CdCu$_{2}$SiSe$_{3}$S (Pmn2$_{1}$) (temperature: 300) was studied in HSE06, where its BTE-calculated κ$_{latt}$ in the direction of easiest heat flow at room temperature (DFT-HSE06) equals 3.24 W m-1 K-1, its isotropic average of κ$_{l}$ at room temperature in the absence of isotopic disorder (HSE06 Boltzmann transport calculation) equals 2.99 W m-1 K-1, its τ$_{4ph}$⁻¹/τ$_{tot}$⁻¹ for heat-carrying phonons at room temperature (HSE06, Boltzmann equation) equals 13.3 %, its thermal-conductivity-weighted median phonon mean free path at room temperature from HSE06 BTE calculations equals 120.3 nm, its lattice contribution to the a-axis thermal conductivity at room temperature (HSE06 + BTE) equals 3.18 W m-1 K-1 and its lattice thermal conductivity along the b axis at room temperature from the Boltzmann transport equation with HSE06 equals 2.47 W m-1 K-1.